Calculated properties

According to r²SCAN+D3(BJ), an In dopant on a Sn site in Hf$_{2}$ZrSnSe$_{8}$ (P3m1) (1 of 4 replaced) has a max. atomic spin moment m$_{s}$ of 0.118 μ_B. At the HISS level, Mg$_{2}$MnI$_{6}$ (P-31m) shows a max. atomic spin moment m$_{s}$ of 4.733 μ_B.